trigonal CaAl2Ge2 (No. 164), r2SCAN-relaxed structure by HSE06 (remark: its Fermi surface is small, so slight doping could change this greatly) => Fermi velocity averaged over the Fermi surface 3.33 ×10⁵ m/s
cubic boron arsenide (No. 216), Sb incorporated on the B sublattice (Sb_B), net charge +1, 1 unpaired e⁻, 1E20 defects/cc, free-carrier scattering omitted by PBEsol (partly with r²SCAN force constants) + T-matrix and Boltzmann transport (remark: the same calculation in r2SCAN missed its lab check on dopants that give free carriers; leaves out scattering by the defect's spin or reorientation; from a small supercell, whose images affect the defect strongly) => mean phonon scattering rate at 1.5 THz due solely to defect-induced IFC changes 2.9 ns⁻¹, mean phonon scattering rate at 2 THz due solely to defect-induced IFC changes 34 ns⁻¹, mean phonon scattering rate at 3 THz due solely to defect-induced IFC changes 54 ns⁻¹, mean phonon scattering rate at 4 THz due solely to defect-induced IFC changes 69 ns⁻¹, mean phonon scattering rate at 6 THz due solely to defect-induced IFC changes 57 ns⁻¹, mean phonon scattering rate at 8 THz due solely to defect-induced IFC changes 45 ns⁻¹
amorphous InGaZnO4 of low density (5.24 g/cm³), O atom (neighbours Ga at 1.93 Å (which has 4 O), In at 2.20 Å (5 O), In at 2.26 Å (5 O), In at 2.28 Å (5 O); 2.64 Å from the defect) at an O vacancy holding one H (charge -1; as H on metal; the missing O was bonded to 2 In and 1 Ga; nearest metals Ga at 1.8 Å, In at 2.2 Å, In at 2.5 Å, Ga at 3.2 Å and In at 3.5 Å) by r²SCAN (remark: such values missed their lab check; a learned potential made the glass; metals trap two of the electrons, and in HSE06 such forms are almost never as stable as charge +1; includes a lasting rearrangement of the glass; the sign means little, as η is near 1) => oxygen-17 quadrupolar coupling C_Q 2.24 MHz, quadrupolar asymmetry parameter ηQ 0.99
H-passivated Si(001)-(2×1) with rebonded SB step edges, reaction SnCl4(g) + H* → SnCl3* + HCl(g) (exchange with a surface group; the two bonds swap partners) at a surface Si atom that is rebonded to a step, 4.73 nm² supercell by RPBE//r²SCAN+rVV10 (remark: not checked against measurements) => E_ads before reaction (negative = bound) 0.31 eV, ΔE_rxn from the separated reactants to the separated products 0.16 eV
aqueous cleavage of the Ga-N bond of [Ga(OH)3-NH2]⁻ (a cluster model of GaN in an alkali) by H2O2 (keeping its O-O bond), 3 extra explicit H2O, [etchant] = 1 M, incoming ligand coordinates to the metal first by r²SCAN-D4/SMD//B3LYP-D4 (remark: this method missed its lab check; includes the metal's uptake of water; the metal may hold too few waters) => Gibbs free energy of the reactant complex relative to the separated reactants at 25 °C -54.0 kJ mol⁻¹, G_rel of the 1st TS (forming Ga–O bond, 25 °C, zero at separated reactants) -24.3 kJ mol⁻¹, ΔG(separated reactants → intermediate) at 25 °C, with the bond still intact and a new ligand other than water on the metal -55.3 kJ mol⁻¹, ΔG of TS2 vs. separated reactants (Ga–N cleavage, 25 °C) -35.6 kJ mol⁻¹, Gibbs free energy of the product complex relative to the separated reactants at 25 °C -55.8 kJ mol⁻¹
CH3CH2CH2CH3(ads) → CH3CH2CH2CH2(ads) + H(ads) on the Ru(10-15) surface by harmonic transition-state theory on rev-vdW-DF2 (remark: this method missed its lab check on barriers) => log10 k_fwd (s⁻¹) at 200 °C 8.9, log10 k_fwd (s⁻¹) at 300 °C 9.4, log10 k_fwd (s⁻¹) at 400 °C 9.9, base-10 logarithm of the per-site reverse rate constant in s⁻¹ at 300 °C and unit coverages 5.8, log10 of the reaction probability per gas-surface collision at 300 °C -0.2
single V atom on a pristine 2D GaS sheet, one monolayer thick and freestanding, at the first-order saddle point of the penetration path by r²SCAN+rVV10 => deformation energy, E_def, of the 2D sheet 3.31 eV
GaAs (F-43m) with S replacing 3.12% of the As atoms (6.9×10²⁰ cm⁻³), neutral dopants arranged periodically, fixed undoped r2SCAN cell, without spin-orbit interaction by TASK on r²SCAN geometries (remark: not checked against measurements; the sampled k-points may miss some valleys) => εF − εc for the undoped host with a jellium background at matched electron concentration 0.654 eV
Mo (110), bare, reaction Mo(MeCp)(CO)2(NO) → O* + C8H7MoNO2* (Mo(MeCp)(CO)2(NO) = dicarbonyl(methylcyclopentadienyl)(nitrosyl)molybdenum), surface cell area 1.12 nm² by r²SCAN+rVV10 => transition-state Bader charge of the reacting Mo atom 0.41 e, transition-state Bader charge of the reacting N atom -0.97 e, transition-state Bader charge of the reacting O atom -0.77 e
tetragonal PdCd (No. 123), monocrystalline, zero surface specularity, mean over crystallographic orientations by r²SCAN + a Boltzmann size-effect model (remark: not checked against measurements; its bulk resistivity comes from a calculation that missed its lab check) => 295 K resistivity of a square nanowire, 5 nm × 5 nm cross-section 28.4 uOhm cm, 295 K resistivity of a square nanowire, 10 nm × 10 nm cross-section 16.1 uOhm cm, 295 K resistivity of a square nanowire, 20 nm × 20 nm cross-section 9.85 uOhm cm, 295 K resistivity of a square nanowire, 50 nm × 50 nm cross-section 6.00 uOhm cm
amorphous Ta2O5 surface bearing 4.7 OH groups per nm², reaction O-H* + Ru(EtCp)2 → O-Ru(EtCp)* + EtCpH (Ru(EtCp)2 = bis(ethylcyclopentadienyl)ruthenium) at a full inhibitor layer of butanethiol (bound by BuSH + OH* → C4H9S* + H2O; 3.1 per nm²), less one molecule per cell,, 1.27 nm² supercell, gas pressure 10 Pa by transition-state theory on optB88-vdW//r²SCAN+rVV10 (remark: not checked against measurements; no saddle was found; one patch of a glass that a learned potential made; the products lie above the transition state; the slab has a lower form; with estimated vibrations) => log10 of the reaction probability per impingement at T = 250 °C -6.3
gas-phase reaction Mo(MeCp)(CO)(NO) + SiH3OH → MoH(OSiH3)(MeCp)(CO)(NO), second reactant: a molecular model of a lone silanol, in its smallest model; surface modeled: silica by r²SCAN-D4//ωB97X-D3(BJ) (remark: not checked against measurements) => 298 K reaction enthalpy -120.9 kJ mol⁻¹
Cl/Si0.5Ge0.5(100)-(2×1) (two Cl per dimer, one on each atom), reaction BCl3 → BCl2* + Cl* (with further changes of bonds, opening one of the surface's Si-Ge bonds), 1.22 nm² supercell, gas pressure 10 Pa by transition-state theory on rev-vdW-DF2//r²SCAN+rVV10 (remark: this method missed its lab check on sticking probabilities; one random arrangement of the alloy; other bonds change too; the product can fall back, so it assumes a further step that takes 1 s) => log10(r_net / s⁻¹) per site at 150 °C, competing reactions neglected -23.9, log10(r_net / s⁻¹) per site at 250 °C, competing reactions neglected -21.9, log10(r_net / s⁻¹) per site at 350 °C, competing reactions neglected -20.5, log10(r_net / s⁻¹) per site at 450 °C, competing reactions neglected -19.4
alpha-quartz silica, complex formed by C incorporated on the O sublattice and P incorporated on the Si sublattice (C_O–P_Si), charge 0, spin 1/2, about C1 symmetry, nucleus: Si with 3 O at 1.62 to 1.63 Å and 1 C at 1.77 Å, 1.77 Å from the atom with the most spin by HSE06 => N↑ − N↓ in the atom's Voronoi cell 0.022 electrons, net s-electron spin within the atom's projector augmented-wave sphere -0.005 electrons, local p-channel spin population (PAW-sphere projection) -0.003 electrons, Nd↑ − Nd↓ in the atom's PAW sphere 0.010 electrons
clean m-HfO2(-111), etch step *Hf + *OH + HCl(g) → *Hf-Cl + H2O(g) (HCl turning OH into H2O; once the site has reacted with 1 HCl), 1.31 nm² supercell by HSE06-D3(BJ)//r²SCAN+rVV10 (remark: not checked against measurements; a barrierless path may exist) => activation energy Ea, referenced to the adsorbed state 0.12 eV, transition state energy with respect to the separated reactants -0.41 eV, reverse reaction barrier with the products still adsorbed 0.51 eV
wurtzite AlN doped with Si (18.8% of cation sites), charge-compensated by cation vacancies (6.25% of cation sites), no applied stress, one SQS realization with cell contents Al36Si9N48 by r²SCAN+rVV10 (remark: this method missed its lab check) => ε∞ perpendicular to c 4.19, ε∞,∥ 4.36